Calculations on LiCd2GaSe4 (I-4, tetragonal) with MACE-MPA-0 (machine-learned potential) yield a heat of formation of -0.78 eV atom⁻¹.
With TM, we obtain for Pt2CuAl (Cmmm, orthorhombic) a heat of formation of -0.64 eV atom⁻¹.
With rVV10, we obtain for C3H12TlN (R3m) (at 3 GPa) (remark: doubtful) a directional harmonic mean hole mass ⟨1/m_h*⟩⁻¹ of 1.002 m₀.
Calculations on Ba2CuFeO3S (P4/nmm, tetragonal) (-3.6% biaxial strain in the (100) plane) with LAK yield a DOS within ~0.4 eV of E_F of 0.092 states/eV per atom, a spin polarization around the Fermi energy of -32.68 % and a largest local magnetic moment (spin contribution) of 4.059 μ_B.
Calculations on Mg4ZnTe5 (R3m) with PET-OMAD-S (machine-learned potential) yield a lowest Γ-point phonon frequency excluding acoustic modes (imaginary reported as negative) of 20.58 cm⁻¹.
Calculations on orthorhombic BaTiO3 with HSE06 yield a computed band gap of 3.75 eV. In the lab, BaTiO3 (tetragonal, P4mm) shows a band gap of 3.3 eV.
Calculations on PdCu2Zn2 (R-3m, rhombohedral) with optB88-vdW yield a heat of formation of -0.23 eV atom⁻¹.
With r²SCAN, we obtain for BaScAgSe3 (P2_1/m, monoclinic) (+1.6% biaxial strain in the (001) plane) a lattice parameter along the a axis of 8.476 Å, a b of 4.221 Å, a cell length c of 9.366 Å, a crystallographic density D_x of 5.477 g/cc, a ⟨d_NN⟩ of 2.770 Å and a smallest first-neighbour distance of barium of 3.295 Å.
Calculations on CsLaS2 (R-3m, rhombohedral) with LDA (remark: doubtful) yield a directional harmonic mean hole mass ⟨1/m_h*⟩⁻¹ of 0.770 m₀.
With PBEsol, we obtain for Y2CoNi3Si4 (P-4m2, tetragonal) (+1.5% biaxial strain in the (100) plane, other dimensions held) a magnetization M of 0.06 μB/atom.
With rVV10, we obtain for R-Nb2O5 a crystallographic density D_x of 4.375 g/cc, a ⟨d_NN⟩ of 1.876 Å, a lattice parameter along the a axis of 13.06 Å, a b of 3.855 Å, a cell length c of 4.009 Å and a lattice angle β of the conventional cell of 90.67 deg. As measured, Nb2O5 (monoclinic) has a density of 4.6 g/cm³.
Calculations on In3NAsSb (Cm) (Cm order with 67% unlike pairs) with LDA yield a DOS within ~0.4 eV of E_F of 0.195 states/eV per atom.